- Hf1 O2 (No. 29), lanthanum–tantalum complex (La_{Hf}–Ta_{Hf}), charge -1, spin 1/2, about C1 symmetry, nucleus: La with 8 O at 2.21 to 2.89 Å, part of the defect, 3.57 Å from the atom with the most spin: r²SCAN on HSE06 geometries (remark: the electron may be partly the host's own) N↑ − N↓ in the atom's Voronoi cell 0.019 electrons